Calculated properties

According to r²SCAN, the (01-15) surface of Dy2Hg3 [R-3m] has a workfunction of 3.7 eV.
According to r²SCAN, the Ba4LaO5 (101) surface [No. 87] has a workfunction of 2.3 eV.
At the r²SCAN level, the KSr8 (301) surface [No. 139] shows a workfunction of 2.7 eV.
According to r²SCAN, the BaPtZn2 (001) surface [No. 63] has a workfunction of 3.4 eV.
At the r²SCAN level, the HfTa5Nb6 (123) surface [No. 71] shows a workfunction of 4.6 eV.
At the r²SCAN level, the Y2Se (131) surface [No. 63] shows a workfunction of 3.1 eV.
According to r2SCAN+D4, the (10-11) surface of Bi4TeSe2 [R-3m] has a workfunction of 4.5 eV.
According to r²SCAN, the Ba2Ga3Sn (110) surface [No. 25] has a workfunction of 3.1 eV.
According to r²SCAN, the Hf4GaC2 (10-10) surface [No. 194] has a workfunction of 3.6 eV.
According to PBEsol, the NbCrSi (20-21) surface [No. 189] (spin-paired calculation) has a workfunction of 4.4 eV.
According to r²SCAN, the MgCoZn (010) surface [No. 74] has a workfunction of 4.3 eV.
At the r²SCAN level, the Pd5CuIn2 (113) surface [No. 123] shows a workfunction of 4.6 eV.
At the r²SCAN level, the (111) surface of LaIr2Ge2 [P4/nmm] shows a workfunction of 4.1 eV.
According to r²SCAN, the Ho2Pt2Cd3 (101) surface [No. 65] has a workfunction of 3.8 eV.
At the r2SCAN+rVV10 level, the Cs2Rb2O (081) surface [No. 55] shows a workfunction of 1.9 eV.
At the r²SCAN level, the Mg3ZnGa3 (010) surface [No. 12] shows a workfunction of 4.2 eV.